DFT results

1. trigonal Al2 N1 P1 (P3m1, trigonal), +2% (0001) biaxial strain, out-of-plane dimension fixed: PBEsol+D3(BJ) energy relative to the unstrained structure 9.196 meV per atom, average in-plane normal stress (+ tensile, − compressive) 4.758 GPa
2. tetragonal Ga1 In1 N2 (P-4m2, tetragonal), ε_[100] = +1%, uniaxial: DFT-PBEsol energy relative to the unstrained structure 0.767 meV per atom, σ (uniaxial, tension positive) 1.988 GPa
3. Ba4BiSb (I4mm), -2.4% biaxial strain in the (001) plane, other dimensions held: PET-MAD-S 1.6 (machine-learned potential) energy relative to the unstrained structure 8.934 meV per atom, average in-plane normal stress (+ tensile, − compressive) -1.438 GPa
4. trigonal Co8 Mo1 Nb1 Ta2 (P3m1, trigonal), ε_[0001] = +1.6%, uniaxial: PET-OMat-S (machine-learned potential) energy relative to the unstrained structure 2.670 meV per atom, σ (uniaxial, tension positive) 4.151 GPa
5. monoclinic Cd1 Se2 Te2 Zn3 (Pm, monoclinic), (001) biaxial strain, ε = -2.4%: SevenNet-0 (machine-learned potential) energy relative to the unstrained structure 6.907 meV per atom, average in-plane normal stress (+ tensile, − compressive) -1.633 GPa
6. ScInAl2O6 (R3), -2% biaxial strain in the (11-20) plane: RPBE energy relative to the unstrained structure 8.053 meV per atom, average in-plane normal stress (+ tensile, − compressive) -6.238 GPa
7. trigonal S7 Se1 Sn3 Ti1 (P3m1, trigonal), -2.4% strain along [1-100], no Poisson relaxation: PET-OMat-S+D3(BJ) (machine-learned potential) energy relative to the unstrained structure 5.304 meV per atom, σ (uniaxial, tension positive) -3.268 GPa
8. orthorhombic Al5 As3 P1 Sb1 (Imm2, orthorhombic), (001) biaxial strain, ε = -1.2%: GFN1-xTB (tight binding) energy relative to the unstrained structure 1.684 meV per atom, average in-plane normal stress (+ tensile, − compressive) -1.028 GPa
9. rhombohedral Co1 Mn1 O6 Sn2 (R3, rhombohedral), (0001) biaxial strain, ε = +3%: rigid-ion Morse (force field) (remark: not the ground state) energy relative to the unstrained structure 18.45 meV per atom, average in-plane normal stress (+ tensile, − compressive) 8.315 GPa
10. tetragonal O8 Ti3 Zr1 (P-4m2, tetragonal), (110) biaxial strain, ε = -2.4%: PET-OMAD-S (machine-learned potential) energy relative to the unstrained structure 8.683 meV per atom, average in-plane normal stress (+ tensile, − compressive) -4.883 GPa
11. S3 Se1 W2, sheet, uniaxial strain of -1% in the sheet plane, transverse to the shortest primitive vector: GFN1-xTB (tight binding) energy relative to the unstrained structure 1.071 meV per atom, uniaxial membrane stress (negative in compression) -1.155 N/m
12. rhombohedral La3 O6 Sc1 (R-3, rhombohedral), (11-20) biaxial strain, ε = -1%: DFT-PBE energy relative to the unstrained structure 2.065 meV per atom, average in-plane normal stress (+ tensile, − compressive) -1.901 GPa
13. Hf1 Se4 Sn1, sheet, -0.5% in-plane biaxial strain: CHGNet 0.3.0 (machine-learned potential) energy relative to the unstrained structure 0.140 meV per atom, average in-plane stress σ_2D (+ tensile, − compressive) -0.115 N/m
14. orthorhombic Ge1 O8 Sn3 (Cmmm, orthorhombic), ε_[010] = +1%, uniaxial: rigid-ion Morse (force field) energy relative to the unstrained structure 1.463 meV per atom, σ (uniaxial, tension positive) 4.105 GPa
15. MgBiVO5 (P21/c), +2.4% biaxial strain in the (001) plane: PET-OMat-S (machine-learned potential) energy relative to the unstrained structure 6.371 meV per atom, average in-plane normal stress (+ tensile, − compressive) 2.795 GPa
16. HfSnSi2O8 (I-4m2), -1.5% biaxial strain in the (001) plane: MACE-MPA-0 (machine-learned potential) energy relative to the unstrained structure 5.528 meV per atom, average in-plane normal stress (+ tensile, − compressive) -5.563 GPa
17. hexagonal Al1 Ga1 In2 O6 (P-6m2, hexagonal), shear strain of +1.5% between the [0001] and [11-20] directions: MACE-MPA-0 (machine-learned potential) energy relative to the unstrained structure 0.814 meV per atom, τ_shear 1.493 GPa
18. monoclinic Co1 Ge1 Ni1 Si1 (P21, monoclinic), (100) biaxial strain, ε = -0.5%: PW91 (remark: doubtful: it includes the strain energy of another functional's geometry) energy relative to the unstrained structure 0.516 meV per atom
19. ScNi2 (Fd-3m), +3.6% shear strain between [110] and [001]: PET-OMat-S (machine-learned potential) energy relative to the unstrained structure 4.360 meV per atom, τ_shear 2.826 GPa
20. WP (P-6m2), +2% uniaxial strain along [11-20]: SevenNet-l3i5 (machine-learned potential) energy relative to the unstrained structure 2.629 meV per atom, σ (uniaxial, tension positive) 2.924 GPa
21. tetragonal Co4 Fe7 Ni3 (P4/mmm, tetragonal), -2.25% strain along [001], no Poisson relaxation: CHGNet 0.3.0 (machine-learned potential) energy relative to the unstrained structure 3.052 meV per atom, σ (uniaxial, tension positive) -4.139 GPa
22. w-boron nitride (P63mc, hexagonal), +2% (10-10) biaxial strain, out-of-plane dimension fixed: GFN1-xTB (tight binding) energy relative to the unstrained structure 14.73 meV per atom, average in-plane normal stress (+ tensile, − compressive) 19.13 GPa
23. tetragonal Ba1 Hf2 O6 Sr1 (P4/mmm, tetragonal), (110) biaxial strain, ε = +0.8%: RPBE energy relative to the unstrained structure 1.261 meV per atom, average in-plane normal stress (+ tensile, − compressive) 2.239 GPa
24. rhombohedral Al3 Co1 Cu3 (R3m, rhombohedral), (0001) biaxial strain, ε = -1.2%: EAM (force field) (remark: doubtful: it relaxed to a cell whose proportions differ from the given one's by over 8%) energy relative to the unstrained structure 1.986 meV per atom, average in-plane normal stress (+ tensile, − compressive) -1.929 GPa
25. RbLaTiO4 (I4mm), -1.6% biaxial strain in the (100) plane: CHGNet 0.3.0 (machine-learned potential) energy relative to the unstrained structure 3.149 meV per atom, average in-plane normal stress (+ tensile, − compressive) -1.899 GPa
26. Co2SiO4 (Fd-3m), -1.5% biaxial strain in the (001) plane: rigid-ion Morse (force field) energy relative to the unstrained structure 4.187 meV per atom, average in-plane normal stress (+ tensile, − compressive) -4.761 GPa
27. rhombohedral Cd1 S3 Zn2 (R3, rhombohedral), (0001) biaxial strain, ε = -1%: PET-MAD-S 1.6 (machine-learned potential) energy relative to the unstrained structure 1.749 meV per atom, average in-plane normal stress (+ tensile, − compressive) -1.269 GPa
28. Hf3 S3 Se5 Ta1, sheet, +1% in-plane biaxial strain: MACE-MPA-0 (machine-learned potential) energy relative to the unstrained structure 1.847 meV per atom, average in-plane stress σ_2D (+ tensile, − compressive) 0.734 N/m
29. In6Ga2Se5S3 (Pm), -2.4% biaxial strain in the (001) plane, other dimensions held: PET-OMat-S+D3(BJ) (machine-learned potential) energy relative to the unstrained structure 9.804 meV per atom, average in-plane normal stress (+ tensile, − compressive) -2.541 GPa
30. 15R-zinc sulfide, -3.6% strain along [11-20], no Poisson relaxation: Stillinger-Weber (force field) energy relative to the unstrained structure 13.04 meV per atom, σ (uniaxial, tension positive) -7.201 GPa
31. rhombohedral silver chromium disulfide (R3m, rhombohedral), (0001) biaxial strain, ε = -2%: PET-OMat-S (machine-learned potential) energy relative to the unstrained structure 5.236 meV per atom, average in-plane normal stress (+ tensile, − compressive) -2.329 GPa
32. SnSi5Ge6 (Pm), +0.8% uniaxial strain along [100]: DFT-PBE energy relative to the unstrained structure 0.511 meV per atom, σ (uniaxial, tension positive) 0.969 GPa